Simulation summary

crystal; space group; theory; Cr quadrupolar coupling constant CQ (absolute value) [MHz]; highest-frequency Cr NQR line [MHz]; electric field gradient (EFG) Vzz at vanadium nuclei [×10²¹ V/m²]; asymmetry parameter of the electric field gradient at V; V quadrupolar coupling constant CQ (absolute value) [MHz]; highest-frequency V NQR line [MHz]
trigonal VCrCsCl₆; P312; r2SCAN+U+rVV10; 1.26; 0.632; 0.55; 0.00; 0.693; 0.149